MS0 run on LaScZn4 [F-43m], neutral Zn vacancy (V_Zn), 24-atom simulation cell, with respect to the elemental phases (remark: doubtful: it includes the strain energy of another functional's geometry) finished: formation energy = 1.51 eV